Simulation summary

1. step from cyclo[C(CHC)CHCHCHCH]* and O* (initial state) to cyclo[C(CC)CHCHCHCH]* and OH* (final state) on the Mo(110) facet: optB88-vdW//rev-vdW-DF2 (remark: not checked against measurements) reaction energy E$_{rxn}$, non-interacting separate adsorbates 0.97 eV
2. Rh(CH$_{2}$CHCH$_{2}$)$_{2}$(a) → Rh(CH$_{2}$CHCH$_{2}$)(a) + CH$_{2}$CHCH$_{2}$(a), RhAl(110), Al/Rh termination: RPBE//rev-vdW-DF2 (remark: this method puts whole depositions too far uphill) reaction energy E$_{rxn}$, non-interacting separate adsorbates -0.31 eV
3. cleavage of NH* to H* + N* on Rh(111) predosed to a coverage of 6.0 NH/nm², slab area 1.01 × 10⁻¹⁴ cm² per cell: rev-vdW-DF2 (remark: not checked against measurements; the layer rearranges into a higher form than its reference, and a lower one may exist) reaction energy E$_{rxn}$, non-interacting separate adsorbates 0.09 eV
4. amorphous HfO$_{2}$ with 6.7 OH/nm², reaction [C5H7O2]* + Hf(MeCp)2Me(OMe) → Me* + [C5H7O2]Hf(MeCp)2(OMe)* (Hf(MeCp)2Me(OMe) = methoxo(methyl)bis(methylcyclopentadienyl)hafnium) at a full inhibitor layer of acetylacetone (enol) (bound by Hacac + OH* → C5H7O2* + H2O; 3.3 per nm²), less one molecule per cell,, 1.19 nm² of surface per supercell: rev-vdW-DF2//r2SCAN+rVV10 (remark: not checked against measurements; a product has no bond to the surface, and might desorb; one patch of a glass that a learned potential made) ΔE$_{r}$ for forming the adsorbed products from the non-interacting reactants 0.47 eV
5. Ta(CH$_{3}$)$_{2}$Cl$_{2}$* dissociation to Ta(CH$_{3}$)Cl$_{2}$* + CH$_{3}$* on Al$_{3}$Ta(110)-Al: RPBE//rev-vdW-DF2 (remark: this method puts whole depositions too far uphill) reaction energy E$_{rxn}$, non-interacting separate adsorbates -0.06 eV
6. the reaction hfac* + HCOOH* → Hhfac* + HCOO* on Ru(0001), Hhfac: hexafluoroacetylacetone (enol), hfac: hexafluoroacetylacetonate: r2SCAN+rVV10//rev-vdW-DF2 (remark: not checked against measurements) reaction energy E$_{rxn}$, non-interacting separate adsorbates -0.68 eV
7. Mo(NH)F* dissociation to MoF* + NH* on β-Mo$_{2}$N(001) (Mo/N termination): RPBE//rev-vdW-DF2 (remark: this method puts whole depositions too far uphill) reaction energy E$_{rxn}$, non-interacting separate adsorbates 0.44 eV
8. Si-rich hydrogenated amorphous silicon nitride (a-SiN:H, 13 at.% H, Si$_{52}$N$_{56}$H$_{16}$ supercell), reaction Si-N + HF → Si-F + H-N of one molecule with one Si-N bond, one bond chosen as representative, 1.75 Å long, coordination 4 N at the attacked Si and 3 Si at the leaving N, angles to the bond at that N 118° and 127°: r2SCAN on r2SCAN+rVV10 geometries (remark: the same calculation in r2SCAN+rVV10 missed its lab check on reaction energies; the glass is a bond-switching model; the attacked bond doesn't fully break) reaction energy relative to the gas-phase molecule and the pristine glass (negative = exothermic) 0.80 eV
9. Al$_{2}$O$_{3}$ (amorphous, bare surface), reaction aniline → NHPh* + H* (by N-H scission), 1.11 nm² of surface per supercell: ωB97M-V//r2SCAN+rVV10 (remark: not checked against measurements; one patch of a glass that a learned potential made) ΔE$_{r}$ for forming the adsorbed products from the non-interacting reactants -1.82 eV
10. otherwise H-covered 4H-SiC(11$\bar{2}$0), reaction C2H4(g) → C2H4* (addition to dangling bonds; one C atom bonds to each site) at two top atoms that surface each other across a trough (bare Si and bare C), slab model with a 1.07 nm² lateral cell: rev-vdW-DF2//r2SCAN+rVV10 (remark: not checked against measurements) energy of reaction, from isolated reactants to product -3.45 eV
11. reaction Ru(CO)* → Ru* + CO* on Al-terminated RuAl(100): rev-vdW-DF2 (remark: this method puts whole depositions too far uphill) reaction energy E$_{rxn}$, non-interacting separate adsorbates 1.42 eV
12. surface reaction AlH(CH$_{3}$)$_{2}$F* → AlH(CH$_{3}$)$_{2}$* + F* on the Al-terminated γ-TiAl(110) surface: optB88-vdW//rev-vdW-DF2 (remark: this method puts whole depositions too far uphill) reaction energy E$_{rxn}$, non-interacting separate adsorbates 0.45 eV
13. amorphous WO$_{3}$ with 4.1 × 10¹⁴ OH/cm² (model of W native oxide), reaction O-H* + Ru(EtCp)2 → O-Ru(EtCp)* + EtCpH (Ru(EtCp)2 = bis(ethylcyclopentadienyl)ruthenium) at a full inhibitor layer of butylphosphonic acid (bound by BuPO3H2 + OH* → PC4H10O3* + H2O; 1.4 per nm²), less one molecule per cell,, 1.46 nm² of surface per supercell: r2SCAN+rVV10 (remark: not checked against measurements; one patch of a glass that a learned potential made; the separated products may be too high) reaction energy including product desorption, relative to the separated reactants 0.55 eV
14. β-Si$_{3}$N$_{4}$(0001) with 6.0 × 10¹⁴ cm⁻² OH and 6.0 × 10¹⁴ cm⁻² NH, reaction O-H* + MoCl5 → O-MoCl4* + HCl at a full inhibitor layer of (dimethylamino)trimethylsilane (bound by SiMe3(NMe2) + H* → SiC3H9* + C2H7N; 2.0 per nm²), less one molecule per cell,, 1.50 nm² of surface per supercell: rev-vdW-DF2//r2SCAN+rVV10 (remark: not checked against measurements; the slab has a lower form) ΔE$_{r}$ for forming the adsorbed products from the non-interacting reactants -0.72 eV, reaction energy including product desorption, relative to the separated reactants -0.52 eV
15. SiF$_{2}$N(CH$_{3}$)$_{2}$ dissociation into N(CH$_{3}$)$_{2}$ and SiF$_{2}$ on the Si-terminated (011) surface of MnP-type RhSi (lattice axes b < a < c): rev-vdW-DF2 (remark: not checked against measurements) reaction energy E$_{rxn}$, non-interacting separate adsorbates 0.43 eV
16. reaction CH$_{2}$CCCH$_{2}$CHC* + O* → CH$_{2}$CCCHCHC* + OH* on the Ir(211) surface: optB88-vdW//rev-vdW-DF2 (remark: not checked against measurements) reaction energy E$_{rxn}$, non-interacting separate adsorbates 0.05 eV
17. (001)-(2×1) surface of Si, clean away from the reaction site, reaction H* + H* → H2(g) (recombinative desorption) at neighbouring atoms of two dimers in one row (Si-H and Si-H), slab model with a 2.36 nm² lateral cell: r2SCAN+rVV10 (remark: not checked against measurements; a bare dimer is flat rather than buckled in some state; the reference surface relaxed to a lower form) reaction energy to the separated products 1.97 eV, pre-desorption reaction energy (to adsorbed products) 2.13 eV
18. surface dissociation step CH$_{3}$OH* + * → CH$_{2}$OH* + H* on Co/Si-terminated CoSi$_{2}$(110): RPBE//rev-vdW-DF2 (remark: not checked against measurements) reaction energy E$_{rxn}$, non-interacting separate adsorbates 0.32 eV
19. the reaction SiH3N(CH3)2* → N(CH3)2* + SiH3* on Si-terminated tetragonal MoSi2(112): r2SCAN+rVV10//rev-vdW-DF2 (remark: not checked against measurements) reaction energy E$_{rxn}$, non-interacting separate adsorbates -0.54 eV
20. hydroxylated MgO(111) (bridging OH coverage 13.1 nm⁻²), reaction OH* + MeSO3H → O3SMe* + H2O (surface group's replacement), slab model with a 0.91 nm² lateral cell: rev-vdW-DF2//r2SCAN+rVV10 (remark: not checked against measurements) E$_{rxn}$ (separated products vs. separated reactants) -1.08 eV, E(adsorbed products) − E(separated reactants), before desorption -1.58 eV, energy needed to release the adsorbed product into the gas phase 0.51 eV
21. HCO_ad → CO_ad + H_ad on TiSi$_{2}$(021) (C49 phase, Si termination, axes b > c > a): RPBE//rev-vdW-DF2 (remark: not checked against measurements) reaction energy E$_{rxn}$, non-interacting separate adsorbates -0.14 eV
22. the reaction CHC(CF3)O* → CHC(CF2)O* + F* on Cu(111): rev-vdW-DF2 (remark: not checked against measurements) reaction energy E$_{rxn}$, non-interacting separate adsorbates 0.81 eV
23. a-SiCN:H (39 at.% H, Si$_{36}$N$_{22}$C$_{28}$H$_{54}$), reaction Si-H + HF → Si-F + H2 of one molecule with one Si-H bond, one representative site: d(Si–H) = 1.5 Å, attacked Si neighbors 1 H + 1 N + 2 C, leaving H neighbors 1 Si: r2SCAN+rVV10 (remark: this method missed its lab check on reaction energies; the glass is a bond-switching model) energy change on reaction (starting from the free gas and the empty glass, by-product lost to the gas phase, negative if energetically favoured) -1.59 eV
24. reaction Al(N(CH3)2)* + H* → Al* + HN(CH3)2* on Al-terminated Al3Ti(110): RPBE//rev-vdW-DF2 (remark: this method puts whole depositions too far uphill) reaction energy E$_{rxn}$, non-interacting separate adsorbates -0.31 eV